compound	system	theory	remark	result
fluorinated monoclinic HfO2(-111), with 18.3 F per nm²	F atom (bonded to W; F-W 1.83 Å; one of 4 alike) of intact adsorbed WF6, coverage 0.76 per nm²	r²SCAN ΔSCF on r²SCAN+rVV10 geometries	its lab check passed, but had no case like this; the surface is metastable, as it has a lower form; a bond of the surface opens	F 1s BE (vs. E_vac of the adsorbate-free surface, one-point calibration to experiment) 693.27 eV
initially bare α-Al2O3(0001), then modified (added HCl: 0.7 per nm²)	recoil ejection of Cl from the surface, single trajectory, topmost Cl bonded to 1 surface Al atom and given 6.718 eV of kinetic energy along the outward normal, 1.37 nm² supercell, T = 0 K	r²SCAN molecular dynamics	-	peak restoring force on Cl 2.68 eV/Å; Cl height change z − z_0 at the peak restoring force 0.68 Å; ejection angle from the surface normal as the Cl clears the surface 2 degrees; E_kin,∥(Cl) on clearing the surface 0.00 eV; slab kinetic energy at the moment of Cl escape 0.25 eV; largest slab-atom displacement at the moment the ejected Cl comes clear 0.41 Å
single Pd adatom at a close-packed step of Ir(100)	-	transition-state theory on RPBE with r²SCAN+rVV10's prefactor	the same calculation in r2SCAN+rVV10 missed its lab check on barriers	step-down hop rate per path at 25 °C 0.0012 s⁻¹; step-down hop rate per path at 100 °C 1.5 s⁻¹; step-down hop rate per path at 250 °C 5100 s⁻¹; step-down hop rate per path at 400 °C 460000 s⁻¹
Ru(0001) slab with an ordered (2×2) overlayer of O adatoms in threefold hcp positions (¼ monolayer)	surface Ru atom (bonded to 9 Ru, and to Mo of the adsorbate; 1.1 Å below the adsorbate-free surface's top heavy atom) beside intact adsorbed Mo(C6H6)2, coverage = 0.99/nm2	r²SCAN+rVV10	partly dissociated, with a bond stretched by over 18%; at best metastable, as a reacted form is lower; a bond of the surface opens	min. Ru-Ru bond distance 2.54 Å; longest Ru–Ru bond 2.93 Å; bond length between surface Ru and adsorbate Mo 2.26 Å